DFT results

Sn₄SiGe₃N₈ [No. 1] by PBE → mean electron effective mass 0.51 electron masses